Calculated properties

r²SCAN+rVV10 predicts that Ba2CaLaTe4 in P2/m has a shortest Ca–Te distance of 3.22 angstrom, a shortest La–Te distance of 3.25 angstrom and a shortest Ba–Te distance of 3.44 angstrom.

r2SCAN meta-GGA gives Ni$_{9}$CuGe$_{2}$ in P4/mmm, tetragonal a bare plasma frequency ω$_{pl}$ of 3.37 eV, a root-mean-square Fermi velocity of 2.47 ×10⁵ m/s, a product of resistivity and mean free path of 12.6 ×10⁻¹⁶ Ω m², a lowest Drude plasma frequency of 2.99 eV, a largest principal value of ω$_{p}$ of 3.55 eV and a ρλ along the most favorable axis of 11.4 ×10⁻¹⁶ Ω m².

r2SCAN meta-GGA predicts that W$_{2}$Ni$_{3}$Si Laves phase has a reflectivity for light of wavelength 450 nm of 53 %, a reflectivity for light of wavelength 550 nm of 55 %, a reflectivity for light of wavelength 633 nm of 57 % and a reflectivity for light of wavelength 650 nm of 57 %.

r²SCAN+rVV10 gives BiIn$_{3}$Se$_{6}$ in P2$_{1}$/m, monoclinic an electric field gradient V$_{zz}$ at Bi of -17.5 ×10²¹ V/m², an EFG asymmetry parameter η at the Bi site of 0.03, an abs(C$_{Q}$) for Bi of 179 MHz and a highest pure quadrupole resonance frequency of bismuth of 29.7 MHz.